| Compound | Symmetry | Functional | Vibrational free energy F_vib at T = 50 K [meV atom⁻¹] | Vibrational free energy F_vib at T = 100 K [meV atom⁻¹] | Vibrational free energy F_vib at T = 200 K [meV atom⁻¹] | Vibrational free energy F_vib at T = 298 K [meV atom⁻¹] | Vibrational free energy F_vib at T = 600 K [meV atom⁻¹] | Vibrational free energy F_vib at T = 1000 K [meV atom⁻¹] |
|---|---|---|---|---|---|---|---|---|
| IrAl3 | P63/mmc | r2SCAN | 46 | 43 | 30 | 8 | -101 | -303 |
| beta-MgPd3 | - | r2SCAN | 29 | 25 | 5 | -27 | -165 | -409 |
| Hf5GaSn3 | P63/mcm | r2SCAN | 24 | 18 | -5 | -40 | -192 | -453 |
| O3-NaRhO2 | - | r2SCAN | 66 | 65 | 58 | 43 | -37 | -200 |
| HoTl | Pm-3m | r2SCAN | 11 | 0.0 | -38 | -89 | -288 | -612 |
| LiLa2FeO6 | R-3 | r2SCAN+U | 62 | 60 | 50 | 33 | -58 | -234 |
| Pb2UTeO8 | P21/c | r2SCAN | 57 | 54 | 41 | 19 | -86 | -281 |
| La3CoGaS7 | P63 | r2SCAN | 34 | 30 | 12 | -16 | -146 | -377 |
| Y3O3S | R-3 | r2SCAN | 53 | 52 | 42 | 23 | -73 | -258 |
| Sc2GeS4 | Pnma | r2SCAN | 38 | 35 | 19 | -7 | -128 | -348 |
| Rb2CrF5 | Pnma | r2SCAN+U | 44 | 40 | 23 | -3 | -124 | -342 |
| Ni2Mo3O8 | P63mc | r2SCAN+U | 74 | 73 | 66 | 53 | -23 | -177 |